DFT results

| Formula | Space group | Theory | Bader volume averaged over Sb sites [Å3] | Bader volume averaged over Te sites [Å3] | Bader volume averaged over Se sites [Å3] |
|---|---|---|---|---|---|
| SbTeSe3 | No. 11 | r2SCAN+rVV10 | 21.1 | 30.2 | 32.1 |